When a (010)-oriented Sr2Bi2O2Se3 surface [C2/m, No. 12] (4.1 Å thick layer) is calculated with GGA-PBEsol, the ionisation energy is 5.19 eV. We ran HSE06 on Cd substituting for Ir in iridium dioxide [Pa-3, No. 205] (6.25% Cd doping) and found that its electronic density of states near the Fermi level (within about 0.4 eV) is 0.441 states/eV per atom. We ran r²SCAN on Cd substituting for Au (site 1 of 2) in Au4Ag3Bi [Pmma, No. 51] (1 out of 16) and found that its energy of substitution is -0.15 eV. We ran HSE06 on a (100)-oriented Ca2CuFeO3S surface [P4/nmm, No. 129] (7.5 Å thick layer) (remark: doubtful) and found that its calculated energy gap is 1.00 eV.